First-principles data

formula; space group; case; theory; remark; result; observed
rutile TiO2; #136; S replacing O, 1 in 16; r2SCAN; -; "lattice constant a 4.766 Å; unit cell dimension c 2.975 Å; mean distance between the dopant and its 3 nearest neighbours 2.313 Å; relative change in mean atomic volume 7.912 %"; -
BN; P-6m2; sheet, 2 layers; r2SCAN+rVV10; doubtful; E_vac − E_CBM 1.05 eV; BN (cubic, F-43m): electron affinity = -0.3 eV